First-principles data

pristine Rh(111), surface Rh atom (bonded to 9 Rh, and to C of the adsorbate; 0.1 Å above the adsorbate-free surface's top heavy atom) beside reacted MgCp2 (split into C5H5Mg (on Rh) and C5H5 (on Rh)), adsorbed at an areal density of 1.01/nm² | PBEsol ΔSCF on r2SCAN+rVV10 geometries (remark: its lab check passed, but had no case like this; other products may be lower) | Fermi-referenced Rh 3d5/2 XPS binding energy calibrated to a single measured peak 307.00 eV | XPS chemical shift of Rh 3d5/2 from the substrate component -0.22 eV
Ir(acac)(CO)₂ + SiH₂Cl₂ → IrH(SiHCl₂)(acac)(CO)₂ (oxidative addition, gas phase), acac: acetylacetonate | ωB97X-D3(BJ) | reaction entropy change ΔS at 298 K and a pressure of 1 bar -158.9 J/(mol K) | ZPE correction to ΔH_rxn 2.2 kJ/mol
bare Ru(0001) surface, dicarbonyl(cyclopentadienyl)(ethyl)ruthenium adsorbed on a full inhibitor layer of bis(dimethylamino)dimethylsilane (bound by SiMe2(NMe2)2 → SiC6H17N2* + ½ H2; 1.9 per nm²), less one molecule per cell,, 1.57 nm² surface unit cell, gas-phase pressure of 10 Pa | transition-state theory on optB88-vdW//r2SCAN+rVV10 (remark: not checked against measurements; with estimated vibrations) | log10 of the fractional coverage of physisorbed or chemisorbed intact molecules in equilibrium with the gas at 250 °C, not counting reactions 0.0
wurtzite ZnO in P6₃mc, V_Zn-Cu_Zn complex, charge 0, spin 3/2, about C1 symmetry, nucleus: Zn with 4 O at 1.94 to 2.00 Å, 5.63 Å from the atom with the most spin | DD-PBE0 on HSE06 geometries (remark: sensitive to the k-mesh; the isotropic part lacks core polarization) | isotropic hyperfine coupling constant of ⁶⁷Zn -6.00 MHz | Zn-67 anisotropic HFCC A_dip (A∥ = A_iso + 2A_dip) -0.58 MHz
gaseous C2N2, name: cyanogen | ωB97M-V//ωB97X-D3(BJ) (remark: not checked against measurements) | vertical detachment energy of the anion 0.74 eV
NiCl2(10-14) with one added NiCl2 unit, reaction Ni* + 2 Cl* + 2 PMe3(g) → NiCl2(PMe3)2(g) at the added Ni atom (originally bonded to 4 Cl), 1.44 nm² cell | r2SCAN+rVV10 (remark: not checked against measurements; another spin state is close in energy) | overall reaction energy per removed atom -1.90 eV
the gas-phase reaction HfCl4(C2H4) → HfCl4 + C2H4 | ωB97M(2)//PBE0-D3(BJ) (remark: not checked against measurements) | enthalpy of bond dissociation at 298 K 18.4 kJ/mol
aqueous deprotonation with ligand loss [Zn(C₂H₃O₂)(H₂O)₅]⁺ → [Zn(C₂H₃O₂)(OH)(H₂O)₃] + H₂O + H⁺, ligand, in any protonation state: acetate | DLPNO-CCSD(T)/CBS//B3LYP-D4 plus ωB97M-V/SMD solvation with no outer waters and a literature proton hydration energy (remark: the same calculation in ωB97M-V/SMD missed its lab check; the method's mean absolute error on like measurements is 4.4 log units) | pKa value at 25 °C 8.4